DFT results

CaBeVN3 in P2_1, No. 4 / DFT-HSE06 / formation energy -1.12 eV/atom
CaMgZnN2 in P3m1, No. 156 / BEEF-vdW / formation energy -0.59 eV/atom
NaMnF4 in I4_1md, No. 109 / r2SCAN+U / formation energy -2.90 eV/atom
Tl2Cu2GeTe4 in Fmm2 / HSEsol / formation energy -0.22 eV/atom
scheelite-type cerium(IV) germanate / r2SCAN+U / formation energy -2.82 eV/atom
LiInSn5 in I-4m2, No. 119 / DFT-r2SCAN / formation energy -0.10 eV/atom
BiGaO3 in R3c / HSE06+D3 / formation energy -1.58 eV/atom
NaBaFe2O6 in Fm-3m, No. 225 / DFT-r2SCAN / formation energy -1.75 eV/atom
LaRuI in P63/mmc / r2SCAN+rVV10 / formation energy -0.88 eV/atom
Mn2Pt3In2 in Cmm2 / DFT-r2SCAN / formation energy -0.53 eV/atom
K3TaSe5 in P6_3/m, No. 176 / r2SCAN+rVV10 / formation energy -1.12 eV/atom
Ba2SrF6 in Fm-3m / r2SCAN+U / formation energy -3.76 eV/atom
WMn2B2 in Pmc2_1, No. 26 / DFT-r2SCAN / formation energy -0.39 eV/atom
Mn(HCO3)2 in Pbca / r2SCAN+U+rVV10 / formation energy -1.51 eV/atom
LiGaSi in F-43m / DFT-r2SCAN / formation energy -0.24 eV/atom
lithium monouranate (Li2UO4) in C2/m, No. 12 / DFT-r2SCAN / formation energy -2.90 eV/atom [experiment: Li2UO4 (Pnma): formation enthalpy = -2.9141 eV/atom (298.15 K)]
gadolinium oxytelluride (Gd2O2Te) in P-3m1, No. 164 / DFT-r2SCAN / formation energy -3.10 eV/atom
KMoF4 in C2 / DFT-r2SCAN / formation energy -2.74 eV/atom
NaLa3V4O12 in P1, No. 1 / r2SCAN+U / formation energy -3.06 eV/atom
TbMg9 in R-3m, No. 166 / DFT-PBE / formation energy -0.01 eV/atom
IrCu3H6 in P-31c, No. 163 / DFT-r2SCAN / formation energy 0.05 eV/atom
Ta9C8S2 in R-3m, No. 166 / r2SCAN+rVV10 / formation energy -0.80 eV/atom
CsLiCoF4 in F-43m, No. 216 / DFT-r2SCAN / formation energy -2.63 eV/atom
VCoB in P-62m / DFT-PBE / formation energy -0.54 eV/atom
Co3InSnS2 in R-3m, No. 166 / DFT-PBE / formation energy -0.34 eV/atom
La9Mg5Al2 in P4/mmm / DFT-r2SCAN / formation energy -0.15 eV/atom
CrMnB2 in Pmc21 / DFT-PBE / formation energy -0.48 eV/atom
Fe6Ge2P in P-62m, No. 189 / DFT-r2SCAN / formation energy -0.11 eV/atom
MnFeS2 in Pccm, No. 49 / DFT-PBEsol / formation energy -0.53 eV/atom
La2Co3 in P-3m1, No. 164 / DFT-r2SCAN / formation energy -0.03 eV/atom
RbCrVF6 in Imma / DFT-r2SCAN / formation energy -3.13 eV/atom
RbBaI3 in R-3, No. 148 / r2SCAN+rVV10 / formation energy -1.88 eV/atom